DFT results

| formula | case | method | Si-F separation at the saddle point for the dissociating bond [angstrom] | transition-state imaginary-mode wavenumber with immobile slab atoms, sign dropped [1/cm] | q_Bader(ads) at the TS [e] | ZPVE correction to the forward barrier height [eV] |
|---|---|---|---|---|---|---|
| the reaction SiF4* → SiF3* + F* on Si-terminated MnP-type RhSi(011) (axes b < a < c) precovered with 15.2 Si per nm² | 1.58 nm² cell | rev-vdW-DF2 | 1.76 | 108 | -0.47 | -0.05 |